When H2O4U (space group Cmce) is calculated with HISS, the computed max. energy gap near EF is 4.905 eV and the computed E_LUMO − E_HOMO is 4.905 eV.
When a neutral missing Zn atom (v_Zn) in a sheet of PSYZn (32-atom cell) is calculated with HSE06 (remark: doubtful), the workfunction is 7.1 eV.